DFT results

r²SCAN+rVV10 run on amorphous InGaZnO4, reaction In-O + NH3 → In-NH2 + H-O of one molecule with one In-O bond, at one 2.19 Å bond picked as typical, with the attacked In bonded to 6 O, and the leaving O to 4 In at angles of 108°, 112° and 139° to the bond (remark: a learned potential made the glass) finished: ZPE correction to the energy of the unreacted molecule next to the bond (relative to the free gas and bare glass) = 0.16 eV
r²SCAN+rVV10 run on amorphous GeSe, reaction Ge-Ge + H2S → Ge-SH + H-Ge of one molecule with one Ge-Ge bond, at one 2.72 Å bond picked as typical, with the attacked Ge bonded to 2 Se and 1 Ge, and the leaving Ge to 2 Se and 2 Ge at angles of 114°, 115° and 127° to the bond (remark: a learned potential made the glass; other bonds change too; includes a lasting rearrangement of the glass) finished: ZPE correction to the energy of the unreacted molecule next to the bond (relative to the free gas and bare glass) = 0.07 eV, zero-point vibrational energy correction to the reaction energy (isolated molecule and bare glass as reactants) = 0.04 eV
r²SCAN+rVV10 run on amorphous SiOCN containing 11 atomic percent hydrogen (modeled as Si₄₀O₄₀N₁₈C₁₀H₁₄), reaction Si-O + H2S → Si-SH + H-O of one molecule with one Si-O bond, one typical scissile bond of 1.66 Å, first coordination shell of the attacked Si: 2 O, 1 N, 1 C, of the leaving O: 2 Si subtending 120° (remark: the glass is a bond-switching model) finished: ZPE correction to the energy of the unreacted molecule next to the bond (relative to the free gas and bare glass) = 0.10 eV
r²SCAN+rVV10 run on amorphous GeSe2, reaction Ge-Se + HF → Ge-F + H-Se of one molecule with one Ge-Se bond, at one 2.37 Å bond picked as typical, with the attacked Ge bonded to 4 Se, and the leaving Se to 2 Ge at an angle of 98° to the bond (remark: a learned potential made the glass) finished: ZPE correction to the energy of the unreacted molecule next to the bond (relative to the free gas and bare glass) = 0.05 eV, zero-point vibrational energy correction to the reaction energy (isolated molecule and bare glass as reactants) = 0.01 eV